Calculated properties

We ran DFT (PBEsol) on Rb4Tl5Bi3F18 (P3) and found that its density ρ is 6.08 g cm⁻³.
When CaRh6P4 (P-6m2) is calculated with isotropic Eliashberg theory in PBEsol, the isotropic Eliashberg Tc is 2.2 K.
When Cs5Ag3Cl4 (P-3m1) is calculated with r²SCAN, for the best-conducting or the mean polarisation, the photon energy at which the imaginary part of the interband dielectric function reaches 1 (highest-conductivity polarization or polarization average) is 0.52 eV and the ħω_p of the lowest plasmon (most conductive polarisation or polarisation average) is 2.18 eV.
We ran DFT (PBE) on YbMgGaH (P4/nmm) and found that its ΔHf is -0.36 eV atom⁻¹.